Simulation summary

Task: estimate the r²SCAN result for Zn3Ir [I4/mmm].
Answer: crystal density 11.87 g/cc, average nearest-neighbour interatomic distance 2.597 Å, unit-cell edge length a 3.672 Å, c-axis length 8.057 Å and avg. NN distance at the Ir site (12 neighbors) 2.683 Å

Task: estimate the GGA-PBEsol result for MgPb₂S₄Sn [C2/m].
Answer: shear modulus (VRH average) 31.36 GPa, Hill Young's modulus EH 80.35 GPa, Poisson's ratio (Voigt–Reuss–Hill average) 0.281, longitudinal sound velocity vl (polycrystalline) 4.098 km s⁻¹ and S-wave velocity of the polycrystalline material 2.262 km s⁻¹

Q: What does r²SCAN give for ordered Mg₀.₂Cd₀.₈S [I4̄m2]?
A: The bulk elastic modulus is 61 GPa.

Q: What does LDA give for IrNi₃Ta₂ [R3̄m] (at the lattice parameters of Ta₂CoNi₃)?
A: The density of states within about 0.2 eV of the Fermi energy is 1.041 states/eV per atom.

Q: What does optB88-vdW give for Pt₅Zn₃ [R3̄m]?
A: The mean atomic volume is 15.1 Å³ per atom.

Q: What does LDA give for BaAgAu2Zn [I-4m2]?
A: The formation enthalpy is -0.33 eV atom⁻¹.

Task: estimate the r²SCAN result for AgCuFr₂S₄Ti [C222].
Answer: lowest ω_opt(Γ) (< 0 if imaginary) 21.32 cm⁻¹, average high-frequency dielectric constant 4.884 and directionally averaged long-wavelength refractive index 2.210

Task: estimate the r²SCAN+SOC result for Pt [Fm-3m] (+2.25% biaxial strain in the (111) plane).
Answer: ρλ perpendicular to the c-axis 4.972 10⁻¹⁶ Ω m², ρ0 × λ (∥ c) 3.779 10⁻¹⁶ Ω m², E_strained − E_unstrained 13.07 meV/atom and average in-plane stress (tensile positive) 6.018 GPa

Task: estimate the LAK result for In₂TaTi₃ [P4/mmm].
Answer: mean atomic volume 19.4 Å³ per atom

Task: estimate the HSE result for RhSi₂ [Fm3̄m].
Answer: lowest ω_opt(Γ) (< 0 if imaginary) 281.7 cm⁻¹

Q: What does PET-OMAD-S+D3(BJ) (machine-learned potential) give for Al2Te5 [Cmc21] (+2% biaxial strain in the (001) plane) (remark: without LO-TO splitting)?
A: The highest phonon wavenumber at q = 0 (without LO–TO splitting) is 370 cm⁻¹.

Q: What does PET-OMAD-S (machine-learned potential) give for ordered Cd₀.₅Mg₀.₅S₀.₂₅Se₀.₇₅ [P3m1]?
A: The shear modulus (VRH average) is 13.61 GPa, the Hill Young's modulus EH is 37.47 GPa, the second-order elastic constant C11 is 70.40 GPa, the second-order elastic constant C12 is 45.14 GPa, the second-order elastic constant C13 is 37.06 GPa and the second-order elastic constant C33 is 76.65 GPa.